* Co2AlGe (Fm-3m), neutral Al-on-Co antisite, 32-atom cell, from the pure elements: r2SCAN formation enthalpy 1.99 eV
* V3CoNi2Si3 (P3m1), neutral Si vacancy (site 2 of 3), 36 atoms per supercell: r2SCAN (remark: doubtful) density of electronic states g(E) within roughly 0.4 eV on either side of the Fermi level 0.595 states/eV per atom, spin polarization around the Fermi energy 2.82 %, net spin magnetisation per cell 9.043 μB, maximum site-projected spin moment 1.438 μB
* NbGe, thin film exposing the (001) face, roughly 10 Å in thickness, outermost Nb sites occupied by Ti: PBEsol density of electronic states g(E) within roughly 0.2 eV on either side of the Fermi level 0.645 states/eV per atom
* MoPd3 (I4/mmm), (100) surface, 7.7 Å film: PBEsol E_vac − E_F 5.02 eV
* Ti3Ga (Pm-3m), (111) slab, 9.2 Å thick film: HISS (remark: doubtful: it includes the strain energy of another functional's geometry) E_surf 2.11 J/m2
* WMoS2Se2, Sb replacing Se (next to 2 Mo and 1 W) in a sheet, on 1 of 12 sublattice sites: r2SCAN calculated largest E_g near the Fermi energy 1.532 eV, calculated HOMO-LUMO gap 0.000 eV
* Mg3Y3IrZn2 (P-62m): HSE06 density of electronic states g(E) within roughly 0.2 eV on either side of the Fermi level 0.836 states/eV per atom
* Pt2PdB (Cmcm), (100) slab, 5.1 Å thick film: HSE12s E_vac − E_F 5.09 eV
* BaZn2Bi2 (P-3m1), In replacing Zn, on 1 of 12 sublattice sites: r2SCAN a 4.768 Å, cell length c 8.062 Å, ⟨d_NN⟩ (dopant site, 4-fold coordination) 2.957 Å, atomic volume change ΔΩ/Ω_0 1.904 %
* BaYb2NiO5 (Immm), (100) slab, 7.4 Å thick film: PBEsol (remark: doubtful: the cells may be in different spin or electronic states, so their differences needn't come from the stated change) E_surf 1.26 J/m2
* Zr3Pt (Pm-3n): SCAN density of electronic states g(E) within roughly 0.4 eV on either side of the Fermi level 1.038 states/eV per atom
* MgZnSi2O6 (C2/c), (001) surface, 7.4 Å film: PBEsol electron affinity (EA) 3.75 eV
* Sr2NiRu3Ge4 (C222): HSEsol (remark: doubtful: the cell and its end members may not have kept one structure) energy of mixing ΔE_mix (reference states: SrRu2Ge2 and SrNi2Ge2, both in space group I4/mmm) -7.642 meV/atom
* Ir4As4TeSe3 (R3): r2SCAN hole eff. mass (directional harmonic avg.) 0.493 m₀, median optical transition energy 3.939 eV, energy of mixing ΔE_mix (reference states: IrAsTe and IrAsSe, both in space group P213) 21.13 meV/atom
* RuCoNi2 (R-3m), (11-20) surface, 7.6 Å film: optB86b-vdW E_vac − E_F 4.69 eV
* ordered Rb0.2Na0.8I (C2/m): r2SCAN atomic volume 37.0 Å^3/atom